First-principles data

compound & system & theory & remark & result \\
\hline
isolated neutral C–Nb atom pair & lowest electronic state found, relative to the separate atoms & scalar-relativistic Hartree-Fock & not checked against measurements & energy relative to the separated atoms at R = 0.9 Å 63.14 eV; energy relative to the separated atoms at R = 1 Å 36.19 eV; energy relative to the separated atoms at R = 1.1 Å 20.02 eV; energy relative to the separated atoms at R = 1.2 Å 10.39 eV; energy relative to the separated atoms at R = 1.3 Å 4.774 eV; energy relative to the separated atoms at R = 1.4 Å 1.659 eV \\
isolated neutral V–Ba atom pair & lowest electronic state found, relative to the separate atoms & scalar-relativistic CCSD(T) & not checked against measurements; less sure, as one determinant describes the pair poorly & energy relative to the separated atoms at R = 2.4 Å 0.152 eV \\
isolated neutral Sc–I atom pair & lowest electronic state found, relative to the separate atoms & scalar-relativistic Hartree-Fock & not checked against measurements & energy relative to the separated atoms at R = 2 Å 3.143 eV; energy relative to the separated atoms at R = 2.2 Å -0.179 eV; energy relative to the separated atoms at R = 2.4 Å -1.946 eV \\
isolated neutral Li–Mn atom pair & lowest electronic state found, relative to the separate atoms & scalar-relativistic ωB97M-V & not checked against measurements & energy relative to the separated atoms at R = 2.2 Å 0.478 eV; energy relative to the separated atoms at R = 2.4 Å 0.063 eV \\